{"compound": "alpha-Pt2Si", "system": "[110]–[001] shear strain: +3.6%", "method": "DFT-PBEsol", "calculated bandgap energy [eV]": 0.00}
{"compound": "Ti3Mo2", "space_group": "#166", "system": "-1% biaxial strain parallel to (0001)", "method": "HISS", "DOS near E_F (about ±0.2 eV) [states/eV per atom]": 0.567, "strain-induced change in total energy [meV per atom]": 3.780, "average in-plane normal stress (+ tensile, − compressive) [GPa]": -4.058}
{"compound": "Au5Cu", "space_group": "#123", "method": "optB88-vdW", "average volume per atom [Å³ per atom]": 17.0}
{"compound": "MoWF10", "space_group": "#2", "method": "BEEF-vdW", "maximum spin magnetic moment on a single atom [μB]": 1.159}
{"compound": "LaInO3", "space_group": "#194", "system": "uniaxial [11-20] strain of -3%, laterally clamped", "method": "DFT-PBEsol", "strain-induced change in total energy [meV per atom]": 9.570, "uniaxial tensile stress (negative in compression) [GPa]": -6.751}
{"compound": "Rb2NbSeCl5", "space_group": "I4mm", "system": "at 6 GPa", "method": "hybrid DFT (HSE06)", "calculated E_g^dir [eV]": 2.238}
{"compound": "TaTiMo4", "space_group": "P-3m1", "method": "rSCAN", "remark": "doubtful: it includes the strain energy of another functional's geometry", "ΔH_f [eV/atom]": -0.11}
{"compound": "Ba2SrCa", "space_group": "#35", "method": "DFT-PBEsol", "remark": "doubtful", "ρ(300 K) [μΩ cm]": 55.2}
{"compound": "HfTi2", "space_group": "P-6m2", "method": "vdW-DF3-opt1", "DOS near E_F (about ±0.2 eV) [states/eV per atom]": 1.121, "avg. Fermi velocity v_F [10⁵ m/s]": 2.488}
{"compound": "Ti2V3C4", "space_group": "#12", "method": "DFT-PBEsol", "remark": "without LO-TO splitting", "maximum zone-center phonon frequency (no LO-TO splitting) [cm⁻¹]": 749}
{"compound": "Ba2V3O9", "space_group": "#4", "system": "(001) plane strained biaxially by +1%, remaining dimensions unchanged", "method": "DFT-PBEsol", "remark": "without LO-TO splitting", "maximum zone-center phonon frequency (no LO-TO splitting) [cm⁻¹]": 907}
{"compound": "BaLa2O4", "space_group": "Fd-3m", "method": "DFT (r2SCAN)", "ρ [g cm⁻³]": 5.510, "nearest-neighbor distance averaged over all atoms [Å]": 2.471, "unit cell dimension a [Å]": 10.49, "mean distance between the lanthanum site and the 6 closest atoms [Å]": 2.450}